Calculated properties

Task: estimate the PBEsol ΔSCF on r2SCAN+rVV10 geometries result for an N atom (in C4H12N2Sn; bonded to 2 C and Sn) of the adsorbed product of the step O-Sn(NMe2)3* + H → O-Sn(NMe2)2* + HNMe2 (earlier: Sn(NMe2)4 binds at O-H and loses NMe2 as HNMe2) on α-cristobalite SiO$_2$(101) slab with single (Q3) silanols at a coverage of 4.9 nm⁻² (adsorbate coverage of 0.61 per nm²) (remark: not checked against measurements; the product may have lower forms; about the mean of a spin-split line).
Answer: core-level N 1s binding-energy shift (relative to N bonded to 2 C and Sn in gaseous Sn(NMe2)4) 0.16 eV

Task: estimate the r2SCAN-D4//ωB97X-D3(BJ) result for the removal of one chlorine atom from an isolated RuCl(OH) molecule to leave Ru(OH) (remark: not checked against measurements).
Answer: bond dissociation energy at 0 K 4.38 eV

Q: What does B3LYP-D4/C-PCM give for the initial intermediate in aqueous-phase Si–C bond breaking by HF in the Si(NH$_2$)$_3$–CH$_2$SiH$_3$ cluster model of SiCN (3 further explicit waters, etchant at 1 mol/L, associative path; at this point: adduct)?
A: The Si-C distance (bond to the leaving group) is 1.881 Å, the Si-F distance (new bond) is 1.741 Å and the angle between the new bond and the bond to the leaving group is 95 degrees.

Q: What does hybrid DFT (HSE06) give for V$_\text{N}$ in Si$_2$N$_2$O (Cmc2$_1$) (charge 0, spin 1/2, about C1 symmetry, nucleus: N with 3 Si at 1.71 to 1.72 Å, 4.67 Å from the atom with the most spin) (remark: a lower, rearranged state exists; the state is in doubt)?
A: The net p spin on the atom (in its PAW sphere) is 0.033 electrons.

Q: What does transition-state theory on PBEsol with r2SCAN+rVV10's prefactor give for a single copper adatom at the B-type step edge, with its triangular microfacet, on iridium (111) (remark: the same calculation in r2SCAN+rVV10 missed its lab check on barriers)?
A: The rate per path of hopping along the step's foot (25 °C) is 880 s⁻¹, the rate per path of hopping along the step's foot (100 °C) is 69000 s⁻¹, the rate per path of hopping along the step's foot (250 °C) is 1e+07 s⁻¹ and the rate per path of hopping along the step's foot (400 °C) is 1.6e+08 s⁻¹.

Q: What does ωB97M-V/SMD//B3LYP-D4 with 12 explicit outer waters give for [Ru(NH$_3$)$_5$(H$_2$O)]²⁺(aq) ⇌ [Ru(NH$_3$)$_5$(OH)]⁺(aq) + H⁺(aq) (remark: this method missed its lab check; the method's mean absolute error on like measurements is 1.6 log units)?
A: The pKa at 25 °C is 9.6 and the standard Gibbs energy of reaction at 25 °C is 54.9 kJ/mol.

Task: estimate the rev-vdW-DF2 result for an ordered monolayer of the thiol C6HF5S (R-SH → RS* + H*, R = pentafluorophenyl, H* on a surface anion) on (-111) face of bare monoclinic HfO$_2$ (1-molecule cell, 2.29 molecules/nm²) (remark: not checked against measurements).
Answer: reaction energy per molecule (from the uncoated surface and the gas, negative if favourable) -2.07 eV and reaction energy per area (from the uncoated surface and the gas, negative if favourable) -4.8 eV/nm²

Q: What does harmonic transition-state theory on optB88-vdW//rev-vdW-DF2 give for the reaction AlH(acac)* → Al(acac)* + H* on Rh(111) (acac: acetylacetonate) (remark: the same calculation in rev-vdW-DF2 missed its lab check on barriers)?
A: The log10 of the forward rate constant in s⁻¹ (200 °C) is 12.6, the log10 of the forward rate constant in s⁻¹ (300 °C) is 12.7, the log10 of the forward rate constant in s⁻¹ (400 °C) is 12.8 and the log10 of the backward rate constant in s⁻¹ (300 °C, per site at unit coverages) is 13.1.

Q: What does optB88-vdW//rev-vdW-DF2 give for the reaction cyclo[C(CHCH)CH(O)CHCHCHCH]* + O* → cyclo[C(CHC)CH(O)CHCHCHCH]* + OH* on Ru(10-11) (remark: not checked against measurements)?
A: The reaction energy (each species adsorbed separately) is 0.20 eV.

Task: estimate the rev-vdW-DF2 result for the reaction CH2CHCCH* → CH2CHCC* + H* on Al/Ir-terminated IrAl(110) (remark: not checked against measurements).
Answer: reaction energy (each species adsorbed separately) 0.57 eV

Task: estimate the RPBE//rev-vdW-DF2 result for BH$_2$* dissociation to BH* + H* at the (321) surface of molybdenum.
Answer: activation barrier from the adsorbed reactant 0.35 eV

Q: What does r2SCAN + defect scattering theory give for W vacancy in W5Si3 (I4/mcm) (the 4b W site) (remark: not checked against measurements; spin-orbit coupling would change it)?
A: The residual resistivity in the dilute limit (averaged over directions) is 47.3 μΩ cm per at.%, the residual resistivity in the dilute limit (along a) is 44.4 μΩ cm per at.% and the residual resistivity in the dilute limit (along c) is 53.3 μΩ cm per at.%.